DFT results

Si$_5$C$_3$Ge$_2$ (Imm2) | DFT-LDA | volume per atom: 14.2 A^3/atom
nickel phosphorus trisulfide (C2/m) | rev-vdW-DF2 | net magnetic moment μ: 0.00 μ_B/atom